Computed values

| Formula | Symmetry | Case | Functional | Result |
|---|---|---|---|---|
| YScMn2CSi2 | Cm | (010) surface, 3.7 Å film | optB88-vdW | density of states within about 0.2 eV of the Fermi energy 0.786 states/eV per atom; spin polarisation in the vicinity of the Fermi level -1.22 %; largest on-site spin moment 2.959 μB |
| CdHgZnTe3 | P3m1 | Ga(Cd) (site 2 of 2), 1 in 8 | DFT (r2SCAN) | lattice constant a 4.534 Å; unit-cell edge length c 22.27 Å; mean dopant-site bond length (CN = 4) 2.754 Å; per-atom volume change ΔV/V0 0.027 % |
| HgSnBi2 | Fm-3m | (110) surface, 10.8 Å film | PET-OMAD-S (machine-learned potential) | specific surface energy 0.33 J/m2 |
| Nb2W2O11 | R-3m | sheet, 1 layer | HSEsol | calculated band-gap energy 3.76 eV |
| (100) SrRh2Bi2 surface | P21/m | 9.6 Å film | DFT (r2SCAN) | density of states within about 0.2 eV of the Fermi energy 0.650 states/eV per atom |
| Ti2TaNbRu2Al10 | I4/mmm | - | hybrid DFT (HSE06) | density of states within about 0.4 eV of the Fermi energy 0.492 states/eV per atom; highest zone-center phonon frequency of the computed cell 383.4 1/cm; mixing enthalpy with respect to P4/mmm TiTaRuAl5 and P4/mmm TiNbRuAl5 -0.297 meV atom⁻¹ |
| HfZrAl | P63/mmc | - | DFT (PBEsol) | density of states within about 0.4 eV of the Fermi energy 0.889 states/eV per atom; arithmetic mean of the Voigt and Reuss shear moduli 60.05 GPa; Young's modulus (Voigt–Reuss–Hill average) 153.3 GPa; elastic tensor component C11 197.9 GPa; elastic tensor component C12 96.18 GPa; elastic tensor component C13 60.81 GPa |
| ScMnPd6 | P4/mmm | Cu(Mn), 1 in 4 | SOGGA | density of states within about 0.4 eV of the Fermi energy 0.880 states/eV per atom; spin polarisation in the vicinity of the Fermi level 1.74 %; net spin magnetic moment per cell 12.72 μB; largest on-site spin moment 3.897 μB |